First-principles data

NaLiTaNbO6 (R3) | DFT-PBEsol | electron effective mass 1.03 m₀
Ti3MoCo2 (Fmm2), (110) surface, 8.6 Å film | DFT (LDA) (remark: doubtful: it includes the strain energy of another functional's geometry) | surface energy per unit area 2.7 J/m²
NbPSe (Immm) | DFT-PBEsol | formation energy -0.8 eV atom⁻¹
In2GaAlSbAs3 (Pmm2) | DFT-PBEsol | formation energy -0.2 eV atom⁻¹
(110)-oriented MnCuZn2 surface (P4/mmm), 7.7 Å thick film | SevenNet-l3i5 (machine-learned potential) | surface energy per unit area 1.2 J/m²
Fe3Sn (Fm-3m), neutral missing tin atom, 32 atoms per supercell | DFT-PBEsol | density of states N(E) averaged over approximately E_F ± 0.4 eV 0.765 states/eV per atom | spin polarisation near the Fermi level -26.38 % | total magnetic moment per cell 54.38 μ_B | largest local spin magnetic moment μ_spin 2.654 μ_B
Al4SbAs3 (P-43m) | DFT (LDA) | hole conductivity effective mass (directional harmonic mean) 0.210 m₀ | Hill-averaged shear modulus G_H 39.58 GPa | VRH-averaged elastic modulus E 99.64 GPa | ω_max(Γ) of the simulation cell 393.2 cm-1 | AlAs–AlSb mixing energy (F-43m endmembers as reference) 27.32 meV per atom
RbSrCO3F, (11-20) thin film, thickness ≈ 8 Å | DFT-PBEsol | IP 5.3 eV
(100)-oriented In4GaTe5 surface (C2/m), 6.2 Å thick film | DFT-PBEsol (remark: doubtful) | density of states N(E) averaged over approximately E_F ± 0.2 eV 0.183 states/eV per atom
L10 MnGa (P4/mmm), (110) surface, 15.3 Å film | revPBE (remark: doubtful: it includes the strain energy of another functional's geometry) | surface energy per unit area 1.2 J/m²
PtNiGeSi (Pm) | DFT-PBE | density of states N(E) averaged over approximately E_F ± 0.4 eV 0.338 states/eV per atom
magnesium oxide, (110) thin film, approx. thickness 12 Å, Zn instead of the outermost Mg | TPSS | IP 5.7 eV
La4ScAlLu2O12 (Cm) | DFT-PBE | electron effective mass 2.59 m₀
(100)-oriented Pb6S3SeTe2 surface (C2/m), 13.2 Å thick film | DFT-PBE | average nearest-neighbor distance 2.895 Å | film thickness (nucleus to nucleus) 11.47 Å | closest atom–atom distance 2.792 Å
(010)-oriented PtPd5Si3 surface (Amm2), 22.2 Å thick film | DFT-PBEsol | surface energy per unit area 1.7 J/m²
In3GaSe3S (P3m1), antimony replacing selenium (site 2 of 3), substituted fraction x = 1/12 | PBE+D3(BJ) (remark: doubtful) | total magnetic moment per cell 0.333 μ_B | largest local spin magnetic moment μ_spin 0.086 μ_B